First-principles data

crystal  symmetry  system  method  result
hexagonal LiNa2CuTe2  P-6m2  lattice fixed to that of LiNa2CuSe2  DFT-PBEsol  mean distance to the nearest neighbour 2.630 Å; mean distance from the Te site to its 3 nearest neighbours 2.396 Å
trigonal BAlPSb  P3m1  -  DFT (LDA)  hole mass (harmonic mean over directions) 0.295 m_e
Hf3N2  R3m  +0.8% biaxial strain in the (10-10) plane  DFT-PBE  lattice constant c 24.01 Å; density 13.25 g/cm³; mean distance to the nearest neighbour 2.244 Å; shortest distance from N to its first shell of neighbours 2.228 Å; longest distance from N to its first shell of neighbours 2.328 Å; strain normal to the (10-10) plane -0.606 %
tetragonal In6AlAs7  I-4m2  uniaxially strained by -1.5% along [110]  SevenNet-0 (machine-learned potential)  energy relative to the unstrained cell 0.823 meV/atom; uniaxial stress, positive in tension -0.601 GPa